{"compound": "UPS", "space_group": "P4/nmm", "system": "neutral vacant P site (Va_P), supercell size: 24 atoms", "method": "GGA-PBEsol", "remark": "doubtful", "net spin moment of the cell [μB]": 16.61}
{"compound": "americium trichloride (AmCl₃)", "space_group": "P6₃/m", "system": "(0001) face, 8.2 Å slab", "method": "HSE", "remark": "doubtful", "electron affinity [eV]": 5.4}
{"compound": "ordered HfSe₁.₇₅Te₀.₂₅", "space_group": "P3m1", "method": "SOGGA", "density of states within about 0.4 eV of the Fermi level [states/eV per atom]": 0.198}
{"compound": "Cu2CdSnTe4", "space_group": "I-42m", "method": "GGA-PBEsol", "calculated gap between filled and empty levels [eV]": 0.000}
{"compound": "Al₃NiPt₂Hf₃", "space_group": "P-62m", "system": "(10-10) face, 18.3 Å slab", "method": "optPBE-vdW", "work function [eV]": 4.2}
{"compound": "InPdPt", "space_group": "C2/m", "system": "(0 1 0) face, 4.1 Å slab", "method": "GGA-PBEsol", "surface energy [J/m2]": 1.6}
{"compound": "ZnPdYGe₂", "space_group": "I-4m2", "method": "HSE12s", "density of states within about 0.4 eV of the Fermi level [states/eV per atom]": 0.180}
{"compound": "Zr8Cu", "space_group": "I4/mmm", "system": "(100) surface, 14.2 Å film", "method": "HSE", "density of states within about 0.2 eV of the Fermi level [states/eV per atom]": 0.836}
{"compound": "Cu₃Pt₂", "space_group": "C2/m", "system": "neutral C interstitial (Cᵢ), 30-atom simulation cell, Cu-rich chemical potentials", "method": "HSE", "remark": "doubtful: it includes the strain energy of another functional's geometry", "defect formation energy [eV]": 2.5}
{"compound": "Al₃V₂", "system": "(100) thin film, ~9 Å slab cut parallel to the {310} planes of the cubic parent structure", "method": "PBEsol+DMFT", "largest lasting moment of a d shell in the paramagnet [μB]": 0.973, "largest instantaneous moment of a d shell [μB]": 2.261, "mass enhancement of the quasiparticles": 1.567}
{"compound": "PtRuO₄", "space_group": "P2₁/c", "system": "(0 1 0) face, 4.5 Å slab", "method": "DFT-LDA", "density of states within about 0.2 eV of the Fermi level [states/eV per atom]": 0.822}
{"compound": "AgRuTi₄", "space_group": "P4/mmm", "method": "PET-OMAD-S (machine-learned potential)", "lowest optical phonon at the zone centre (negative if imaginary) [cm⁻¹]": 90.86}
{"compound": "PbCaSr₂Se₄", "space_group": "P2/m", "system": "Al substitutional on Pb (Al_Pb), on 1 of 4 sublattice sites", "method": "r2SCAN+rVV10", "net spin moment of the cell [μB]": 1, "largest spin moment on one atom [μB]": 0.434}
{"compound": "GaPt₃Sc₄", "space_group": "R-3m", "system": "(11-20) face, 11.6 Å slab", "method": "GGA-PBEsol", "calculated band gap [eV]": 0.0}
{"compound": "BiY₂O₂", "space_group": "I4/mmm", "system": "N substitutional on O (N_O), on 1 of 10 sublattice sites", "method": "GGA-PBEsol", "remark": "doubtful", "density of states within about 0.4 eV of the Fermi level [states/eV per atom]": 0.144}
{"compound": "Si₇C₃Ge₄", "space_group": "Cm", "system": "neutral vacant Si site (Va_Si) (site 7 of 7), supercell size: 42 atoms", "method": "GFN1-xTB (tight binding)", "density of states within about 0.4 eV of the Fermi level [states/eV per atom]": 0.263}